First-principles data

trigonal VW2 in #164 by PET-OMat-S (machine-learned potential) → G_VRH 93.22 GPa, E_Hill 249.6 GPa, single-crystal elastic constant C11 374.7 GPa, single-crystal elastic constant C12 190.8 GPa, single-crystal elastic constant C13 203.8 GPa, single-crystal elastic constant C33 373.8 GPa